We ran transition-state theory on rev-vdW-DF2//r2SCAN+rVV10 on the reaction O-H* + Hf(MeCp)2Me(OMe) → O-Hf(MeCp)2Me* + MeOH (Hf(MeCp)2Me(OMe) = methoxo(methyl)bis(methylcyclopentadienyl)hafnium) at a full inhibitor layer of butanethiol (bound by BuSH + OH* → C4H9S* + H2O; 3.3 per nm²) on amorphous HfO2 film surface with an areal OH density of 6.7/nm² (at a gas pressure of 10 Pa, in a 1.19 nm² simulation cell) (remark: not checked against measurements; a surface atom is drawn up, over an unknown barrier; an unconfirmed saddle; one patch of a glass that a learned potential made; other bonds change too; the separated products may be too high; with estimated vibrations) and found that its log10 of the net rate per site in s⁻¹, ignoring competing reactions (150 °C) is -16.0, its log10 of the net rate per site in s⁻¹, ignoring competing reactions (250 °C) is -13.9 and its log10 of the net rate per site in s⁻¹, ignoring competing reactions (350 °C) is -12.4.
We ran transition-state theory on optB88-vdW//r2SCAN+rVV10 on the reaction MoF6 → MoF5* + F* at a full inhibitor layer of ethanol (bound by EtOH + OH* → C2H5O* + H2O; 3.4 per nm²), less one molecule per cell, on amorphous SiO2 film surface with an areal OH density of 4.1/nm² (at a gas pressure of 10 Pa, in a 1.45 nm² simulation cell) (remark: not checked against measurements; a product has no bond to the surface, and might desorb; one patch of a glass that a learned potential made; the product can fall back, so it assumes a further step that takes 1 s; the slab has a lower form; with estimated vibrations) and found that its log10 of the net rate per site in s⁻¹, ignoring competing reactions (250 °C) is -6.7, its log10 of the net rate per site in s⁻¹, ignoring competing reactions (400 °C) is -7.6 and its log10 of the net rate per site in s⁻¹, ignoring competing reactions (550 °C) is -8.7.
We ran transition-state theory on r2SCAN+rVV10 on the reaction Ru(dmbd)(CO)3 → C9H9O3Ru* + H* (by C-H scission; Ru(dmbd)(CO)3 = tricarbonyl(2,3-dimethylbutadiene)ruthenium) on clean Ru(0001) (at a gas pressure of 10 Pa, in a 1.01 nm² simulation cell) (remark: this method missed its lab check on sticking probabilities; other bonds change too; with estimated vibrations) and found that its log10 of the net rate per site in s⁻¹, ignoring competing reactions (150 °C) is 4.2, its log10 of the net rate per site in s⁻¹, ignoring competing reactions (250 °C) is 4.1, its log10 of the net rate per site in s⁻¹, ignoring competing reactions (350 °C) is 4.1 and its log10 of the net rate per site in s⁻¹, ignoring competing reactions (450 °C) is 4.1.
We ran transition-state theory on rev-vdW-DF2//r2SCAN+rVV10 on the reaction HfCl4 → HfCl3* + Cl* at a full inhibitor layer of tris(dimethylamino)(methyl)silane (bound by SiMe(NMe2)3 → SiC5H15N2* + C2H6N*; 1.3 per nm²) on clean W(110) (at a gas pressure of 10 Pa, in a 1.48 nm² simulation cell) (remark: not checked against measurements; a higher saddle may lie on the way; a product has no bond to the surface, and might desorb; from a constrained structure, not a true saddle; other bonds change too; the inhibitors move aside, over an unknown barrier; the top may be a constrained point on the way into the layer; with estimated vibrations) and found that its log10 of the net rate per site in s⁻¹, ignoring competing reactions (150 °C) is -6.3, its log10 of the net rate per site in s⁻¹, ignoring competing reactions (250 °C) is -5.4 and its log10 of the net rate per site in s⁻¹, ignoring competing reactions (350 °C) is -4.8.
When the reaction O-H* + Mo(NMe2)4 → O-Mo(NMe2)3* + HNMe2 (Mo(NMe2)4 = tetrakis(dimethylamido)molybdenum) at a full inhibitor layer of (dimethylamino)trimethylsilane (bound by SiMe3(NMe2) + H* → SiC3H9* + C2H7N; 2.7 per nm²) on amorphous Al2O3 film surface with an areal OH density of 7.2/nm² (at a gas pressure of 10 Pa, in a 1.11 nm² simulation cell) is calculated with transition-state theory on r2SCAN+rVV10 (remark: not checked against measurements; one patch of a glass that a learned potential made; the slab has a lower form; with estimated vibrations), the log10 of the net rate per site in s⁻¹, ignoring competing reactions (150 °C) is -25.0, the log10 of the net rate per site in s⁻¹, ignoring competing reactions (250 °C) is -21.3 and the log10 of the net rate per site in s⁻¹, ignoring competing reactions (350 °C) is -18.7.
We ran transition-state theory on rev-vdW-DF2//r2SCAN+rVV10 on the reaction Ru(tmm)(CO)2* + H2 → Ru(tmm)(CO)2(H2) (which leaves the surface) on amorphous Si3N4 with 4.3 NH2 and 4.3 NH per nm², carrying the product of Ru(tmm)(CO)3 → Ru(tmm)(CO)2* + CO (1.16 nm² cell, gas at 10 Pa) (remark: not checked against measurements; a higher saddle may lie on the way; its edge-sharing tetrahedra may be unusually reactive; one patch of a glass that a learned potential made; the slab has a lower form) and found that its log10 of the net rate per site in s⁻¹, ignoring competing reactions (150 °C) is -6.1, its log10 of the net rate per site in s⁻¹, ignoring competing reactions (250 °C) is -4.1, its log10 of the net rate per site in s⁻¹, ignoring competing reactions (350 °C) is -2.7 and its log10 of the net rate per site in s⁻¹, ignoring competing reactions (450 °C) is -1.6.